First-principles data

With rSCAN, we obtain for an isolated sheet of C (carbon) (both in-plane lattice constants changed by +2.4%) (remark: doubtful) a work function of 4.53 eV.

With DFT (PBE), we obtain for an isolated sheet of ZrSnTe4 (both in-plane lattice constants changed by +1.6%) a work function of 5.36 eV.

Calculations on an isolated sheet of GeSc2S2Te2 with DFT (PBEsol) (remark: doubtful) yield a work function of 5.34 eV.

Calculations on an isolated sheet of ZrVSe2Te2 (both in-plane lattice constants changed by +1.6%) with PW91 (remark: doubtful) yield a work function of 4.91 eV.

With PBE+D3(BJ), we obtain for an isolated sheet of Na2AlGaSe2Te2 a work function of 3.79 eV.

Calculations on an isolated sheet of CoPd5Br2 with hybrid DFT (HSE06) (remark: doubtful: this k-mesh is coarse for a metal) yield a work function of 5.44 eV.

With DFT (PBE), we obtain for an isolated sheet of Ti4SSeTe6 a work function of 4.87 eV.

With rSCAN, we obtain for an isolated sheet of Y3Se4 (remark: doubtful) a work function of 5.25 eV.

Calculations on an isolated sheet of TaPtS3Se (both in-plane lattice constants changed by -1%) with DFT (PBE) (remark: doubtful) yield a work function of 4.89 eV.

Calculations on an isolated sheet of GeSe2 (germanium diselenide) with AM05 (remark: doubtful) yield a work function of 5.64 eV.

With rev-vdW-DF2, we obtain for a sheet of TaWMoS6 (+1.2% biaxial strain in its plane) a work function of 5.98 eV.

With RPBE, we obtain for an isolated sheet of Mo2Se2TeS (both in-plane lattice constants changed by +1.5%) a work function of 4.92 eV.

Calculations on an isolated sheet of Re2S3Se with DFT (PBEsol) (remark: doubtful) yield a work function of 4.34 eV.

With DFT (PBEsol), we obtain for an isolated sheet of CuS (copper(II) sulfide) a work function of 5.78 eV.

Calculations on an isolated sheet of VWS2Se2 with MS2 (remark: doubtful) yield a work function of 5.38 eV.

With SCAN, we obtain for an isolated sheet of Mo2TaS5Se (remark: doubtful) a work function of 5.81 eV.

With DFT (PBEsol), we obtain for an isolated sheet of VSe2 (vanadium diselenide) (uniaxially strained by -1.5% along a shortest lattice vector) a work function of 5.05 eV.

Calculations on a sheet of Hf2VSe6 (-2.4% biaxial strain in its plane) with DFT (PBEsol) yield a work function of 5.28 eV.

Calculations on an isolated sheet of Mo2SeTe3 (both in-plane lattice constants changed by +0.75%) with DFT-LDA (remark: doubtful) yield a work function of 4.67 eV.

With DFT (PBE), we obtain for an isolated sheet of ReSSe (remark: doubtful) a work function of 4.06 eV.

With DFT (PBE), we obtain for an isolated sheet of WMoTe2S2 (both in-plane lattice constants changed by +4.8%) a work function of 5.02 eV.

With DFT (r2SCAN), we obtain for an isolated sheet of NbSe2 (niobium diselenide) a work function of 5.03 eV.

With DFT (PBE), we obtain for an isolated sheet of HfZrSe2Te2 a work function of 4.98 eV.

With DFT (r2SCAN), we obtain for an isolated sheet of NbWTe4 (both in-plane lattice constants changed by -1.5%) a work function of 5.04 eV.